Simulation summary

Formula	Symmetry	Case	Functional	Remark	(+1/0) charge transition level above the VBM [eV]	(+1/0) charge transition level below the CBM [eV]
HgZnSe2	I-42d	Al on Zn's site	HSE06	further charges may be stable	1.00	0.00